Computed values

We ran r2SCAN on bismuth zinc oxyborate (Bi2ZnB2O7) [Pba2] and found that its crystallographic density Dx is 7.01 g/cm^3, its signed distance to the hull of all other phases (positive above) is -6 meV per atom and its atomization energy per atom is 5.13 eV atom⁻¹. As measured, it has a density of 7.036 g/cm³ (orthorhombic, single crystal).
We ran r2SCAN on Ba3MoO6 [R-3] and found that its crystallographic density Dx is 5.45 g/cm^3, its signed distance to the hull of all other phases (positive above) is 60 meV per atom and its atomization energy per atom is 5.63 eV atom⁻¹.
We ran r2SCAN on AlCrO3 [R-3] and found that its crystallographic density Dx is 4.64 g/cm^3, its signed distance to the hull of all other phases (positive above) is 17 meV per atom and its atomization energy per atom is 5.98 eV atom⁻¹.
We ran r2SCAN on Nd3ZnO [I4/mcm] (no spin) and found that its crystallographic density Dx is 7.26 g/cm^3 and its DOS(EF) is 0.708 per eV per atom.